First-principles data

Calculations on SiF-covered Ir(100) (1.19 nm² cell) with r²SCAN+rVV10//rev-vdW-DF2 (remark: a forced packing, past saturation) yield a mean formation energy per adsorbate at 13.4 per nm², referenced to HF(g), SiH4(g) and H2(g) of -3.35 eV.